Calculated properties

When C₂₆H₁₆ in P1̄ (under 2 GPa pressure) is calculated with rVV10 (remark: doubtful: the cell isn't fully relaxed), the lowest Γ-point phonon frequency excluding acoustic modes (imaginary reported as negative) is 59.33 1/cm. We ran PBEsol on Zr₅Ru₄In in P4/mmm (uniaxial strain ε = -2.4% along [100]) and found that its calculated energy gap is 0.0 eV. When LiFeBr₂I₂ in C2 (-1.5% equibiaxial strain in (001)) is calculated with SevenNet-0 (machine-learned potential), the strain energy per atom is 0.800 meV/atom and the average in-plane normal stress (+ tensile, − compressive) is -0.221 GPa. We ran PET-OMat-S (machine-learned potential) on ordered Cd₀.₄Hg₀.₆Te in I4̄m2 and found that its elastic stiffness constant C44 is 19.87 GPa, its Poisson's ratio (Voigt–Reuss–Hill average) is 0.314, its longitudinal wave speed cL in a polycrystal is 2.799 km s⁻¹, its transverse sound velocity vt of the polycrystalline aggregate is 1.456 km s⁻¹ and its Debye temperature from elastic constants is 145.9 K. When Gd₂Ni₈GaGe in Immm is calculated with PBEsol, the formation enthalpy is -0.5 eV atom⁻¹. We ran rev-vdW-DF2 on WV2S2Se4 in P3m1 (+4.5% shear strain between [11-20] and [1-100]) and found that its N(E) within ~0.2 eV of EF is 0.327 states/eV per atom, its near-EF spin polarization is -5.96 %, its maximum site-projected spin moment is 0.804 μ_B, its strain energy per atom is 7.360 meV/atom and its tangential stress is 2.620 GPa. When YRu₂Li₃ in P6/mmm is calculated with WC, the N(E) within ~0.2 eV of EF is 0.892 states/eV per atom and the maximum site-projected spin moment is 0.001 μ_B. We ran OFR2 on Co₂HfZr₂S₈ in C2/m and found that its N(E) within ~0.4 eV of EF is 0.422 states/eV per atom. We ran HSE06 on HfSiO4 in I41/amd (+1% uniaxial strain along [001]) (remark: doubtful: two programs disagree under PBEsol) and found that its reciprocal of the direction-averaged inverse hole effective mass is 2.153 m_0. When YNi₃B₂ in P6/mmm is calculated with HSE06, the N(E) within ~0.2 eV of EF is 0.297 states/eV per atom. When ZrHfCu in P4/nmm is calculated with SevenNet-l3i5 (machine-learned potential), the formation enthalpy is -0.1 eV atom⁻¹. We ran HSE06 on MoPt₂Se₃Te₃ in Cm and found that its maximum site-projected spin moment is 2.263 μ_B. We ran PET-OMAD-S (machine-learned potential) on HgCd₃Se₂Te₂ in R3m (-3% equibiaxial strain in (101̄0)) and found that its strain energy per atom is 10.92 meV/atom and its average in-plane normal stress (+ tensile, − compressive) is -1.850 GPa. We ran SevenNet-0 (machine-learned potential) on NbSn₃S₅Se₃ in Cm and found that its formation enthalpy is -0.5 eV atom⁻¹. We ran r2SCAN on Cu₃AuS₂ in R32 (uniaxial strain ε = +3% along [0001]) and found that its volume per atom is 19 Å³/atom. We ran r2SCAN on hexagonal dilithium peroxide in P6₃/mmc (uniaxial strain ε = -1.5% along [11̄00]) and found that its CBM effective mass is 0.92 m_0. When RuIr₄Ni in Amm2 is calculated with SevenNet-l3i5 (machine-learned potential) (remark: without LO-TO splitting), the highest-frequency Γ mode without LO–TO splitting is 204 1/cm. When InZnVF₆ in P312 (spin-paired calculation) is calculated with r2SCAN, the volume per atom is 16 Å³/atom. When Ti₅Pt₄Au in P4/mmm is calculated with HLE17, the calculated energy gap is 0.0 eV. When HfPt₂S₃Se₃ in P3m1 is calculated with rVV10 (remark: without LO-TO splitting), the highest-frequency Γ mode without LO–TO splitting is 308 1/cm. We ran PET-OMat-S (machine-learned potential) on La₂Ni₂SnSiP₂ in P4mm (remark: without LO-TO splitting) and found that its highest-frequency Γ mode without LO–TO splitting is 440 1/cm. We ran CHGNet 0.3.0 (machine-learned potential) on Pt8SeS7 in P1 (-0.8% uniaxial strain along [010]) and found that its volume per atom is 18 Å³/atom. When SnHfBr6 in C2/m is calculated with HSE06+D3 (remark: doubtful: two programs disagree under rev-vdW-DF2), the volume per atom is 34 Å³/atom. When BSiSbN₄ in R3 is calculated with PBEsol, the volume per atom is 15 Å³/atom. When Co₃CuInBi in P3m1 is calculated with r2SCAN (remark: doubtful), the formation enthalpy is 0.4 eV atom⁻¹. When CaIn2I4 in C2/m is calculated with LDA, the formation enthalpy is -1.3 eV atom⁻¹. We ran PBEsol on RbIn3I4 in Cmmm and found that its calculated energy gap is 1.3 eV. We ran r2SCAN on Hf₂TaV₃C₄ in P3̄m1 (same cell size and shape as Ti₂TaV₃C₄) and found that its N(E) within ~0.2 eV of EF is 0.406 states/eV per atom, its near-EF spin polarization is 20.36 % and its maximum site-projected spin moment is 0.868 μ_B. We ran SevenNet-0 (machine-learned potential) on Ca3Cd2Ge4 in C2/m and found that its shear modulus (VRH average) is 10.85 GPa, its aggregate Young's modulus Y (VRH) is 30.01 GPa, its Poisson's ratio (Voigt–Reuss–Hill average) is 0.384, its longitudinal wave speed cL in a polycrystal is 3.427 km s⁻¹, its transverse sound velocity vt of the polycrystalline aggregate is 1.489 km s⁻¹ and its Debye temperature from elastic constants is 173.7 K. We ran DD-r2SCANH on C₂H₁₂Ga₂N₂ in P2₁/c ([001]–[010] shear strain: +0.75%) and found that its calculated lowest direct band-gap energy E_dir is 7.866 eV. We ran r2SCAN on W₂NbAl₅ in I4/mmm (same cell size and shape as Ti₂NbAl₅) and found that its elastic stiffness constant C33 is 237.9 GPa, its elastic stiffness constant C44 is 102.4 GPa and its Poisson's ratio (Voigt–Reuss–Hill average) is 0.311. We ran HISS+SOC on metallic silver in R3̄m and found that its N(E) within ~0.2 eV of EF is 0.232 states/eV per atom and its Fermi velocity averaged over the Fermi surface is 16.06 10⁵ m/s.